Computed values

1. SrSc$_2$Se$_4$ in Cmcm, no. 63: r2SCAN+rVV10 electron effective mass 0.58 electron masses